Calculations on SiO2 (space group No. 63) with DFT-PBEsol yield a formation energy per atom of -2.86 eV/atom. Experimentally, SiO2 (alpha, P3121) has a formation enthalpy of -3.1471 eV/atom (298 K).